When chalcopyrite MgGeSb<sub>2</sub> is calculated with r2SCAN+SOC (remark: The undoped crystal's own electrons and holes change the coefficient by 10 μV/K or more up to 10¹⁸ per cm³ at 600 K and up to 10¹⁹ at 900 K, and the second set's often at heavier doping and lower temperature too. Those values hang on the gap, and on giving electrons and holes the same relaxation time. r2SCAN usually makes a gap too narrow. HSE06 gives these bands a gap of 0.87 eV), the Seebeck coefficient S of the undoped material at 300 K is -21 μV/K.

We ran r2SCAN on Ir<sub>2</sub>W (Cmcm) and found that its EFG asymmetry parameter η at the W site is 0.03.

We ran r2SCAN+SOC on electron transport in SrLi<sub>4</sub>N<sub>2</sub> (I4<sub>1</sub>/amd) and found that its peak thermoelectric power factor per relaxation time at 300 K is 4.1 ×10¹⁰ W/(m K² s).

We ran r2SCAN on the 193Ir Mössbauer spectrum of Sr2IrAl2 (R-3m) and found that its Ir quadrupole splitting is 2.02 mm/s, its Ir-site V<sub>zz</sub> is 13.1 ×10²¹ V/m² and its EFG asymmetry parameter η at the Ir site is 0.00.

We ran r2SCAN on CdAuYb (Pnma) and found that its Au-site V<sub>zz</sub> is 19.6 ×10²¹ V/m², its EFG asymmetry parameter η at the Au site is 0.88, its Au NQCC (absolute value) is 260 MHz and its highest Au NQR frequency is 146 MHz.

When hafnium titanate (P2/c) is calculated with r2SCAN, the m* (hole polaron) is 4.9 m0.

When La3TiBi5 (P63/mcm) is calculated with r2SCAN+rVV10, the lowest plasmon excitation energy is 13.26 eV and the width of the photon-energy range with hyperbolic dispersion is 0.00 eV.

We ran HSE06+SOC on LaY2In3Te6 (C2/m) and found that its S (undoped, highest-σ direction, 300 K) is 50 μV/K, its S (undoped, highest-σ direction, 600 K) is 6 μV/K, its S (undoped, highest-σ direction, 900 K) is -6 μV/K and its intrinsic thermopower along the second most conductive direction at 900 K is 14 μV/K.